Simulation summary

1. tetragonal Y2RuSi (P4/mmm): HSE06 calculated electronic band gap 0.0 eV
2. BaAg2VS4 (I222): HSE06 (remark: doubtful) calculated electronic band gap 0.7 eV
3. VTiCN (R3m), at 7.5 GPa: LDA calculated electronic band gap 0.0 eV
4. tetragonal InAl2N3 (I-4m2): PBEsol calculated electronic band gap 1.7 eV
5. RbCsSc2S4 (P-6m2): mTASK calculated electronic band gap 3.3 eV
6. trigonal Li3CeBi2 (P-3m1): HSE06 calculated electronic band gap 0.3 eV
7. rhombohedral CdHfN2 (R-3m), -0.8% biaxial strain parallel to (0001): r2SCAN calculated electronic band gap 2.1 eV
8. triclinic Ba4SnGeSeS7 (P1): optB88-vdW calculated electronic band gap 1.9 eV
9. tetragonal In3BN2P2 (P-4m2), +1.5% biaxial strain parallel to (001): LDA calculated electronic band gap 0.0 eV
10. γ-CuBr: HSE06 calculated electronic band gap 2.1 eV [measured: band gap 3.0 eV]
11. monoclinic CsHF (C2/m), +1.5% axial strain along [100] at fixed cross-section: vdW-DF3-opt1 calculated electronic band gap 5.5 eV
12. monoclinic Cs3RbHFBr2 (Pm): r2SCAN calculated electronic band gap 3.8 eV